Compound & Space group & System & Method & Remark & Result \\
\hline
α-quartz SiO2 & P3221 & C on O's site next to C on O's site, in its lowest form at each charge & DD-r2SCAN & depends on the cell's size; not checked against measurements & lowest principal value of the elastic dipole (positive if it expands the crystal) (charge 0) -10.6 eV; middle principal value of the elastic dipole (positive if it expands the crystal) (charge 0) 0.0 eV; highest principal value of the elastic dipole (positive if it expands the crystal) (charge 0) 2.1 eV \\
GaAs (gallium(III) arsenide) & - & $\mathrm{Mo_{Ga}}$ center, in its lowest form at each charge & DD-r2SCAN & - & relaxation volume (charge +1, Fermi level at the valence band top) 5.3 Å³; relaxation volume (charge +1, Fermi level at the conduction band bottom) 23.6 Å³; slope of the formation energy with tensile biaxial strain in the (001) plane (charge +1, Fermi level at the valence band top) -29 meV/%; slope of the formation energy with tensile strain under uniaxial stress along [110] (charge +1, Fermi level at the valence band top) -14 meV/% \\
amorphous HfF$_{4}$ & - & reaction Hf(C2H5)4* → Hf vacancy + Hf(C2H5)4(g) at a top Hf atom (originally bonded to 6 F), 1.39 nm² cell & ωB97M-V//r2SCAN+rVV10 & not checked against measurements; one site of one small amorphous model & desorption energy of the etch product 1.52 eV \\
HfO$_{2}$($\bar{1}$11) (monoclinic, clean surface) & - & band of the skeletal bend at N bonded to two C and Hf (mixed with the skeletal bend at Hf bonded to N and six O; the lower in wavenumber of 2 such; one mode per cell) at the reacting site after the step SiMe2(NMe2)2 → SiMe2(NMe2)* + NMe2*, 1.3 nm² cell & r2SCAN+rVV10 & such values missed their lab check in r2SCAN+rVV10; the product may have lower forms; less sure, as it couples to atoms that were held & harmonic wavenumber 344 cm-1; harmonic wavenumber with D in place of H 306 cm-1 \\
an O vacancy in amorphous In-Zn oxide (In:Zn = 1:3) & - & mean over sites & DD-PBE0 & a learned potential made the glass; not checked against measurements; leaves out sites that trap nothing, so probably too deep for the whole film; some of its traps are shallow in r2SCAN, and may ionise in a larger cell & transition level below conduction band (+2/0) -0.03 eV; transition level below conduction band (+2/0, after any downhill hop at each charge) -0.14 eV \\
OH$_{2}$_S defect in free-standing single-layer 2H-MoS$_{2}$ & - & - & dielectric-dependent range-separated hybrid r2SCAN & the same atoms are lower as another defect; such values missed their lab check & transition level above valence band (+2/+1) 0.73 eV; transition level below conduction band (+2/+1) 2.03 eV; transition level relative to the vacuum level (+2/+1) -5.93 eV; transition level above valence band (+1/0) 1.00 eV; transition level below conduction band (+1/0) 1.76 eV; transition level relative to the vacuum level (+1/0) -5.66 eV \\
gas-phase protolysis of cyclopentadienylindium(I) with N$_{2}$H$_{4}$ to In(NH$_{2}$NH) + CpH & - & - & CCSD(T)//ωB97X-D3(BJ) & the same calculation in ωB97M-V missed its lab check on activation energies; the saddle lies below the separated products; its basis overbinds saddles with such heavy atoms, so the barrier is probably too low & activation enthalpy at 298 K (from separated reactants, singlet path) 108.1 kJ/mol \\
InGaZnO$_{4}$ (R3m) containing 3.1×10²¹ cm⁻³ of Pb_Zn defects (25% of Zn sites) & - & crystal with Ga and Zn in separate layers, periodic array of neutral dopants, at the undoped r2SCAN lattice, site symmetry m, no spin-orbit coupling & r2SCAN & not checked against measurements; the host is distorted throughout the cell; one dopant per cell can't show mixed charge states & number of free carriers per dopant in the host's bands 0.00 \\
MgO (magnesia) & - & $\mathrm{F_{O}}$–$\mathrm{Vac_{Mg}}$ center, charge +1, spin 1, about Cs symmetry, nucleus: O with 5 Mg at 2.13 to 2.24 Å, 2.96 Å from the atom with the most spin & HSE06 & HSE06, which gave the structure, may spread the hole too far & isotropic ¹⁷O hyperfine coupling a -22.4 MHz; axial ¹⁷O hyperfine coupling b (A∥ = a + 2b) -54.8 MHz; quadrupole coupling eQVzz/h of ¹⁷O -13.8 MHz; field-gradient asymmetry η 0.05; net spin on the atom (in its Voronoi cell) 0.740 electrons; net s spin on the atom (in its PAW sphere) 0.011 electrons \\
HfZrO4 & Pc & Al on Zr's site next to La on Hf's site, polar orthorhombic phase, Hf and Zr in alternate (001) planes, charge -1, spin 1/2, about C1 symmetry, nucleus: O with 1 Al at 1.88 Å, 1 Hf at 2.11 Å, 1 O at 2.11 Å and 1 La at 2.49 Å, with the most spin & DD-PBE0 on HSE06 geometries & this charge is never the stable one & isotropic ¹⁷O hyperfine coupling a -54.6 MHz; axial ¹⁷O hyperfine coupling b (A∥ = a + 2b) -77.9 MHz; quadrupole coupling eQVzz/h of ¹⁷O -7.50 MHz; net spin on the atom (in its Voronoi cell) 0.484 electrons \\
amorphous In-Ga oxide (In:Ga = 1:2) & - & O atom (bonded to 2 Ga; 3.30 Å from the defect) at an O vacancy holding one H (charge +1; as H on metal; the missing O was bonded to 3 Ga; nearest metals Ga at 1.9 Å, Ga at 2.3 Å, Ga at 2.7 Å, Ga at 2.9 Å and Ga at 2.9 Å) & HSE06 on r2SCAN geometries & such values missed their lab check; a learned potential made the glass & quadrupole coupling C_Q of ¹⁷O -7.27 MHz \\
C occupying one O site near the interface between (001)-oriented bixbyite In$_{2}$O$_{3}$ and an amorphous Al$_{2}$O$_{3}$ overlayer & - & 2.5 Å into the bixbyite In2O3 from interface 1 & HSE06 & one site in one model; one charge is only metastable; includes a wider rearrangement of the stack; this method missed its lab check & transition level above valence band of bixbyite In2O3 (+4/+3) 3.51 eV \\
amorphous SiO2 with one OH group to six Si (modelled as Si36O75H6) & - & reaction Si-OH + H2S → Si-SH + H2O of one molecule with one Si-OH bond, at one 1.62 Å bond picked for a low product, with the attacked Si bonded to 4 O, and the leaving O to 1 H and 1 Si at an angle of 118° to the bond & r2SCAN+rVV10 & this method missed its lab check on reaction energies; the glass is a bond-switching model & free energy of reaction (each gas at 1 bar, with the by-product removed to the gas, 25 °C) 0.60 eV; free energy of reaction (each gas at 1 bar, with the by-product removed to the gas, 400 °C) 0.61 eV; free energy of reaction (each gas at 1 bar, with the by-product removed to the gas, 900 °C) 0.61 eV \\
amorphous indium gallium oxide with an atomic In:Ga ratio of 1:5 & - & In atom (bonded to 5 O; to 4 O without the defect; 3.05 Å from the defect) at an O vacancy (charge +2; the missing O was bonded to 1 In and 2 Ga; nearest metals Ga at 2.4 Å, Ga at 2.6 Å, In at 2.6 Å, In at 3.0 Å and Ga at 3.1 Å) & r2SCAN & not checked against measurements; a learned potential made the glass; includes a lasting rearrangement of the glass; without the cell's charged background, about 0.2 eV higher per unit of positive charge; with the core hole its sign may differ & initial-state In 1s binding-energy shift (relative to its element's mean in the defect-free film) -0.16 eV; initial-state In 1s binding-energy shift (relative to the same atom without the defect) -0.50 eV \\
short-circuited WN(0001)/Al$_{0.86}$Sc$_{0.14}$N(0001)/WN(0001) capacitor with a wurtzite film and N-terminated electrodes & - & 8 cation planes thick, ordered alloy with zigzag chains of the rarer cation, NiAs-type WN strained to fit the film, abrupt single-domain model & r2SCAN+rVV10 & not checked against measurements; an electrode reconstructed & out-of-plane electric field in the film (negative if it opposes the polarization) 1.9 MV/cm \\
hexagonal WSe$_{2}$ (tungsten diselenide) & P6$_{3}$/mmc, hexagonal & 2H polytype, in shear on (10-10) along [-12-10], other stresses relaxed & optB88-vdW & the same calculation in r2SCAN+rVV10 missed its lab check & ideal shear strength (first peak of the true stress) 8.94 GPa \\
amorphous indium gallium zinc oxide with an atomic ratio of In:Ga:Zn = 1:1:2 & - & In atom (bonded to 5 O; 3.76 Å from the defect) at an O vacancy (charge +2; the missing O was bonded to 1 In, 1 Ga and 1 Zn; nearest metals In at 2.2 Å, Ga at 2.3 Å, Zn at 2.4 Å, Zn at 3.2 Å and Zn at 3.3 Å) & r2SCAN & not checked against measurements; a learned potential made the glass; without the cell's charged background, about 0.2 eV higher per unit of positive charge; with the core hole its sign may differ & initial-state In 1s binding-energy shift (relative to its element's mean in the defect-free film) 0.22 eV; initial-state In 1s binding-energy shift (relative to the same atom without the defect) 0.12 eV \\
TaN–monoclinic HfO$_{2}$–TaN junction with all three layers (001)-oriented & - & O atom (bonded to 2 Hf at 1.89 to 2.12 Å and 1 Ta at 2.22 Å; 3.1 Å from the defect's centre; 2.0 Å into the monoclinic HfO2(001) from the electrode's outer plane) at Cl on O's site (2.2 Å into the monoclinic HfO2(001) from the electrode's outer plane) in a stack & PBEsol ΔSCF on r2SCAN geometries & atoms' shifts narrowly missed their lab check; one small model of the interface; the stack has a lower, rebuilt form; the shift's zero is unsure by a few tenths of an eV & core-level O 1s binding-energy shift (relative to the mean line 3 to 5.5 Å from the metal in the monoclinic HfO2(001) without the defect) 0.06 eV; initial-state part of the O 1s shift (relative to the mean line 3 to 5.5 Å from the metal in the monoclinic HfO2(001) without the defect) 0.14 eV; final-state (screening) part of the O 1s shift (relative to the mean line 3 to 5.5 Å from the metal in the monoclinic HfO2(001) without the defect) -0.08 eV \\
amorphous In-Ga-Zn oxide (In:Ga:Zn = 2:1:3) & - & H atom (neighbours Ga at 1.55 Å (which has 3 O), Zn at 1.98 Å (4 O); nearest O at 2.41 and 2.62 Å) at an O vacancy with one H 2.1 Å away (charge 0; as H on metal; the missing O was bonded to 2 In, 1 Ga and 1 Zn; the metals nearest to the vacant site are In at 1.7 Å, In at 1.8 Å, Ga at 2.5 Å, Zn at 2.6 Å and Zn at 3.2 Å) & HSE06 on r2SCAN geometries & not checked against measurements; a learned potential made the glass; this form is never the stable one in HSE06 & isotropic ¹H hyperfine coupling 33.9 MHz; principal ¹H hyperfine value (smallest in size) 31.3 MHz; principal ¹H hyperfine value (middle in size) 32.0 MHz; principal ¹H hyperfine value (largest in size) 38.3 MHz \\
Mg_3/NiAl(110) (clean surface) & - & lowest form found, unreacted with the surface & r2SCAN+rVV10 & this method missed its lab check & binding energy per atom against isolated adatoms (positive if bound) -0.02 eV; energy to detach one atom as an isolated adatom 0.00 eV; energy per atom relative to the bulk metal -0.21 eV; binding energy per atom against free atoms (positive if bound) 2.03 eV \\
N-substituted m-phase Hf$_{0.5}$Zr$_{0.5}$O$_{2}$ (P21/c) with an anion-site N fraction of 3.12% and a compensating O-vacancy fraction of 1.56% & - & clamped to the polar phase's (001) plane at -2% biaxial strain, in its own lowest orientation, one quasi-random Hf16Zr16O61N2 cell & r2SCAN+rVV10 & - & effective coordination number of N 3.8; mean bond length of N 2.118 Å \\
Al3Ir & P63/mmc & - & RPBE on rescaled r2SCAN geometries & not checked against measurements & bulk ballistic conductance per area at 300 K (along [1-100]) 0.255 ×10¹⁵ S/m² \\
5-atom bismuth cluster supported on clean CoSi$_{2}$(111) with Si-Co-Si trilayer termination & - & lowest form found, unreacted with the surface & RPBE & the same calculation in r2SCAN+rVV10 missed its lab check; a larger cell may hold a lower, longer shape & binding energy per atom against isolated adatoms (positive if bound) -0.45 eV; energy to detach one atom as an isolated adatom -1.00 eV; binding energy per atom against free atoms (positive if bound) 2.67 eV; energy to split into adsorbed clusters of 3 and 2 atoms -0.96 eV \\
amorphous indium zinc oxide with an atomic In:Zn ratio of 1:1 & - & Zn atom (bonded to 4 O at 1.92 to 2.01 Å), defect-free, quenched sample 6 & r2SCAN & such values missed their lab check; a learned potential made the glass & quadrupole coupling C_Q of ⁶⁷Zn 20.3 MHz; field-gradient asymmetry η 0.83 \\
AlN (aluminum nitride) & - & $\mathrm{Ta_{i}}$ center, in the growth that favours it most, with chemical potentials relative to the elements of -0.18 eV for Ta & r2SCAN with HSE06 band edges & a lower state may be missing; not checked against measurements & formation energy with Fermi level at valence band top (charge -2) 23.04 eV; formation energy with Fermi level at valence band top (charge -3) 29.21 eV \\
2H-WS$_{2}$ (P63/mmc) with 6.25% of the S atoms replaced by I (2.3×10²¹ cm⁻³) & - & bulk layered crystal, periodic array of neutral dopants, at the undoped r2SCAN+rVV10 lattice, no spin-orbit coupling & TASK on r2SCAN+rVV10 geometries & not checked against measurements & calculated band gap of the undoped host 1.374 eV \\
amorphous indium gallium zinc oxide with an atomic ratio of In:Ga:Zn = 1:3:6 & - & Zn atom (with a share of the trapped electrons; neighbours O at 2.02, 2.03 and 2.05 Å; nearest metal Zn at 2.43 Å; 2.4 Å from the defect) at an O vacancy (charge 0; the missing O was bonded to 1 Ga and 3 Zn; nearest metals Zn at 1.5 Å, Ga at 2.2 Å, Zn at 2.4 Å, Zn at 2.6 Å and Ga at 3.1 Å) & r2SCAN & such values missed their lab check; a learned potential made the glass; it may ionize in a larger cell & quadrupole coupling C_Q of ⁶⁷Zn 17.4 MHz; field-gradient asymmetry η 0.79 \\
Y-doped polar orthorhombic HfO$_{2}$ (Pca2₁) with Y on 12.5% of cation sites and charge-compensating vacancies on 3.12% of O sites & - & clamped to the polar phase's (111) plane at -2% biaxial strain, in its own lowest orientation, one quasi-random Hf28Y4O62 cell & HSE06 on r2SCAN+rVV10 geometries & not checked against measurements & energy relative to the polar Pca21 film -0.3 meV per formula unit \\
hexagonal NbSi$_{2}$ (niobium disilicide) & P6$_{2}$22, hexagonal & $\mathrm{Na_{i}}$ diffusion & r2SCAN & not checked against measurements & migration barrier (along [001]) 0.68 eV; migration barrier (in all three dimensions) 1.57 eV; solution energy at the highest saddle (against bulk Na) 6.66 eV \\
GaP (gallium(III) phosphide) & - & $\mathrm{Hf_{Ga}}$ center, charge -1, spin 1, about C3v symmetry, nucleus: Ga with 4 P at 2.34 to 2.37 Å, 3.88 Å from the atom with the most spin, mean of 3 alike & PBEsol on HSE06 geometries & the isotropic part lacks core polarization & isotropic ⁶⁹Ga hyperfine coupling a 105 MHz; axial ⁶⁹Ga hyperfine coupling b (A∥ = a + 2b) 1.43 MHz \\
isolated Ni adatom at the A-type step (square microfacet) of Os(0001) & - & - & r2SCAN+rVV10 & this method missed its lab check on metal adatoms & adsorption energy at the step's foot, from the free atom (negative if bound) -5.396 eV \\
amorphous In-Ga oxide (In:Ga = 2:1) & - & O atom (neighbours Ga at 1.87 Å (which has 3 O), In at 2.14 Å (5 O), In at 2.25 Å (5 O), In at 2.33 Å (6 O); 2.59 Å from the defect) at an O vacancy (charge +1; the missing O was bonded to 2 In and 1 Ga; nearest metals Ga at 1.8 Å, In at 2.1 Å, In at 2.3 Å, In at 3.2 Å and Ga at 3.3 Å) & LAK on r2SCAN geometries & a learned potential made the glass; the structure isn't a minimum in HSE06; it may ionize in a larger cell; this form is never the stable one in HSE06 & net s spin on the atom (in its PAW sphere) 0.007 electrons; net p spin on the atom (in its PAW sphere) 0.052 electrons \\